DFT results

* melt-quenched amorphous In<sub>17.8</sub>Sn<sub>12.3</sub>Si<sub>4.4</sub>Hf<sub>1.8</sub>O<sub>63.7</sub>: r2SCAN meta-GGA (remark: a learned potential made the glass) static dielectric constant 13.6